GGA-PBEsol predicts that monoclinic IrLa4SeS2 [P2/m, #10] has a volume of 25.7 Å^3/atom.

r²SCAN gives VTi2Si3C6 [P3m1] a volume of 11.5 Å^3/atom.

r²SCAN predicts that Zr$_{3}$Co$_{2}$Cu$_{3}$ [P$\bar{6}$2m] ([0001] axis strained uniaxially by -1.5%) has a volume of 15.6 Å^3/atom.

GGA-PBEsol predicts that CuCo$_{2}$GaTe$_{4}$ [I$\bar{4}$2m] (remark: not the ground state; doubtful) has a volume of 24.1 Å^3/atom.

r²SCAN gives SrNbSb2 [R-3m] a volume of 28.1 Å^3/atom.

r²SCAN predicts that Zr8W [I4/mmm] has a volume of 22.2 Å^3/atom.

GGA-PBEsol gives W$_{2}$Fe$_{6}$SiGe$_{3}$ [I4mm] a volume of 11.7 Å^3/atom.

PET-OMAD-S (machine-learned potential) gives Ge2PbS3 [P-3m1] a volume of 21.0 Å^3/atom.